Formula & Space group & System & Method & Remark & Result & lab value \\
\hline
In2O3 & Pbcn & +2.25% shear strain between [010] and [100] & PBE & doubtful & harmonic mean of the directional hole effective masses 2.089 m_0 & - \\
HfGeO4 & R-3m & - & r²SCAN & doubtful & harmonic mean of the directional hole effective masses 2.346 m_0 & - \\
Cd4SeTe3 & P3m1 & +1% biaxial strain in the (0001) plane & PBEsol & - & harmonic mean of the directional hole effective masses 0.132 m_0; E_strain 1.269 meV/atom; half-trace of the in-plane stress tensor (compression negative) 0.723 GPa & - \\
Y2Sc2InN5 & I4/mmm & - & PBE & - & harmonic mean of the directional hole effective masses 0.390 m_0 & - \\
InB3N4 & P-43m & - & rSCAN & doubtful & harmonic mean of the directional hole effective masses 0.916 m_0 & - \\
zinc blende CdTe & F-43m & - & PBEsol & - & harmonic mean of the directional hole effective masses 0.135 m_0 & hole mass = 0.66 m_e (zincblende, 77 K) \\
Sn2S3Se & Ima2 & +1% biaxial strain in the (001) plane & PBEsol & doubtful & harmonic mean of the directional hole effective masses 0.761 m_0 & - \\
W2Mo2Se3Te5 & P3m1 & +1% uniaxial strain along [0001] & rev-vdW-DF2 & - & harmonic mean of the directional hole effective masses 0.777 m_0; E_strain 0.243 meV/atom; σ_uniaxial (tensile > 0) 0.424 GPa & - \\
MgAl2SiO6 & P-3m1 & -3% biaxial strain in the (0001) plane & r²SCAN & - & harmonic mean of the directional hole effective masses 1.207 m_0 & - \\
MgSe & P63mc & on the lattice of MgS & PBE & - & harmonic mean of the directional hole effective masses 0.580 m_0 & - \\
Ge7Si9 & Pm & -1.2% biaxial strain in the (010) plane & PBEsol & doubtful: the gap is so narrow that the bands may be inverted & harmonic mean of the directional hole effective masses 0.174 m_0 & - \\
wurtzite AlN & P63mc & at 9 GPa & PBE & - & harmonic mean of the directional hole effective masses 0.674 m_0 & - \\
ZrGe3O8 & Immm & - & LAK & - & harmonic mean of the directional hole effective masses 1.602 m_0 & - \\
rhombohedral BiFeO3 & R3c & +3.6% biaxial strain in the (0001) plane & mBJ & doubtful & harmonic mean of the directional hole effective masses 1.726 m_0 & - \\
Sr3CdF8 & Pm-3m & - & PBE & - & harmonic mean of the directional hole effective masses 3.872 m_0; GH 27.05 GPa; Hill-averaged Young's modulus 72.08 GPa; elastic tensor component C11 125.1 GPa; elastic tensor component C12 44.74 GPa & - \\
In2Si2O7 & C2/m & +1.5% biaxial strain in the (100) plane & PBE & doubtful & harmonic mean of the directional hole effective masses 2.126 m_0 & - \\
Pb2SbNbO6 & Amm2 & +2.4% biaxial strain in the (001) plane & PBEsol & doubtful & harmonic mean of the directional hole effective masses 1.130 m_0 & - \\
Zn2SnSiO6 & R3 & - & r²SCAN & - & harmonic mean of the directional hole effective masses 2.501 m_0 & - \\
InSe & - & two-dimensional (2D) nanosheet, +1.5% biaxial strain in its plane & PBE & - & harmonic mean of the directional hole effective masses 3.147 m_0; E_strain 2.448 meV/atom; mean normal membrane stress (tension positive) 0.911 N/m & - \\
La2Y2Lu2O9 & P3m1 & -2.4% uniaxial strain along [0001] & PBE & doubtful & harmonic mean of the directional hole effective masses 4.239 m_0 & - \\
Al3B5N8 & Pmm2 & - & rev-vdW-DF2 & doubtful & harmonic mean of the directional hole effective masses 1.101 m_0 & - \\
CdHg5Te6 & C2 & +3% biaxial strain in the (001) plane & GLLB-SC & - & harmonic mean of the directional hole effective masses 0.734 m_0 & - \\
Ag2AlGaTe4 & I-4 & - & r²SCAN & - & harmonic mean of the directional hole effective masses 0.246 m_0 & - \\
SnSiO4 & Ima2 & - & SCAN & doubtful & harmonic mean of the directional hole effective masses 1.788 m_0 & - \\